DFT results

Formula, Space group, Functional, Remark, Formation energy from the elements [eV atom⁻¹]
Pt2Rh3Ru5, P3m1, HSE06 hybrid DFT, -, 0.02
CuO4U, P21/c, MACE-MPA-0 (machine-learned potential), -, -2.37
Fe2PdMn2Co4, C2/m, HSE06 hybrid DFT, doubtful: it includes the strain energy of another functional's geometry, 0.18
Ge2NdRu2, I4/mmm, r²SCAN+rVV10, doubtful: it includes the strain energy of another functional's geometry, -0.72